Computed values

Formula	Functional	Remark	Unrelaxed work of separation [J/m²]	Spacing [Å]	Work function of the contact [eV]	Change of vacuum level on adding the sheet [eV]
Pb (111)/1L-BiOBr contact	r2SCAN+rVV10	-	0.305	3.43	3.80	0.599
monolayer ZrS3 on Pd(111)	r2SCAN+rVV10	the sheet didn't stay whole	2.19	2.10	5.33	-0.133